Q: What does PET-OMat-S (machine-learned potential) give for hexagonal Mg3BN3 ((11-20)-plane biaxial strain: +1%, cell clamped out of plane)?
A: The energy relative to the unstrained cell is 1.839 meV/atom and the mean in-plane stress, positive in tension is 2.290 GPa.